Mn8Si [No. 42] was studied in r²SCAN, where its total magnetic moment per atom equals 0.59 μB/atom. USc2Cs2S6 [No. 12] was studied in r2SCAN+rVV10, where its total magnetic moment per atom equals 0.18 μB/atom. Within r²SCAN, AlWZr [No. 166] is found to have a total magnetic moment per atom of 0.09 μB/atom. KNi3C4O12 [No. 155] was studied in r2SCAN+U, where its total magnetic moment per atom equals 0.25 μB/atom. Fe8Co3ZnO16 [No. 115] was studied in r2SCAN+U, where its total magnetic moment per atom equals 1.11 μB/atom. V5Cr4Mn [P4/mmm] was studied in r²SCAN, where its total magnetic moment per atom equals 0.28 μB/atom. W2GdRbO8 [No. 15] was studied in r²SCAN, where its total magnetic moment per atom equals 0.00 μB/atom. Within r²SCAN, PtGdF7 [No. 14] is found to have a total magnetic moment per atom of 0.00 μB/atom. GeVO5P [No. 2] was studied in r2SCAN+U, where its total magnetic moment per atom equals 0.00 μB/atom. Within r2SCAN+U, NiTa2O6 [P321] is found to have a total magnetic moment per atom of 0.07 μB/atom. IrNaF6 [No. 148] was studied in r²SCAN, where its total magnetic moment per atom equals 0.00 μB/atom. CrLi8S6 [No. 185] was studied in r²SCAN, where its total magnetic moment per atom equals 0.13 μB/atom. RhLaBa2O6 [No. 12] was studied in r²SCAN, where its total magnetic moment per atom equals 0.20 μB/atom. Bi4Th3Ce [No. 65] was studied in r2SCAN+rVV10, where its total magnetic moment per atom equals 0.15 μB/atom. Sc4CS [Imma] was studied in r²SCAN, where its total magnetic moment per atom equals 0.00 μB/atom. Within r2SCAN+rVV10, Cs2RbPdO2 [Pnnm] is found to have a total magnetic moment per atom of 0.00 μB/atom.